Calculated properties

amorphous In-Zn oxide (In:Zn = 5:1), O atom (neighbours In at 2.10 Å (which has 5 O), In at 2.11 Å (6 O), In at 2.19 Å (6 O); 2.38 Å from the defect) at interstitial H (charge -1; as H on metal; nearest metals In at 1.8 Å, In at 2.1 Å, In at 2.8 Å, In at 3.1 Å and In at 3.2 Å) / LAK on r2SCAN geometries (remark: such values missed their lab check; a learned potential made the glass; usually not the lowest form at this charge) / quadrupole coupling C_Q of ¹⁷O 3.65 MHz / field-gradient asymmetry η 0.64
bare Rh(111), Cr atom (in C4CrO4; bonded to 4 C, and to 3 Rh of the surface) of reacted Cr(CO)6 (split into C4CrO4 (on Rh) and 2 × CO (on Rh)), coverage 1.01 per nm² / r2SCAN ΔSCF on r2SCAN+rVV10 geometries (remark: not checked against measurements; other products may be lower; less sure for a transition metal in a compound) / core-level Cr 2p3/2 binding-energy shift (relative to Cr bonded to 6 C in gaseous Cr(CO)6, after adding the adsorbate-free surface's work function) -2.65 eV / initial-state part of the Cr 2p3/2 shift (relative to Cr bonded to 6 C in gaseous Cr(CO)6, after adding the adsorbate-free surface's work function) 0.42 eV / final-state (screening) part of the Cr 2p3/2 shift (relative to Cr bonded to 6 C in gaseous Cr(CO)6, after adding the adsorbate-free surface's work function) -3.07 eV
rutile tin(IV) oxide in P4₂/mnm, Pd-on-Sn substitution, net spin 0 μB at charge 0 and 1 μB at charge -1 / DD-r2SCAN (remark: the carrier changes its orbital on the way; such barriers missed their lab check, and real ones can be far lower) / Marcus capture barrier (electron capture at charge 0) 0.02 eV / classical capture barrier from the configuration-coordinate curves (hole capture at charge -1) 1.12 eV / Marcus capture barrier (hole capture at charge -1) 0.90 eV
transformation of H₃PO₄ plus Sn(OH)(OSnOH) into P(O)(OH)₂(OSnOH) plus Sn(OH)₂ under aqueous conditions, undissociated molecules at 1 mol/L in pure water, no explicit solvent / ωB97M-V/C-PCM//B3LYP-D4 (remark: checked against only a few measurements) / Gibbs energy of reaction at 25 °C -29.2 kJ/mol